First-principles data

1. paratellurite (O₂Te), -1.2% uniaxial strain along [100]: TASK computed energy gap 4.1 eV; vs lab value: unstrained O2Te (P41212): optical gap = 3.5 eV
2. Hf3NbC2N2 in Cmmm: PET-OMat-S (machine-learned potential) ΔHf -1.3 eV/atom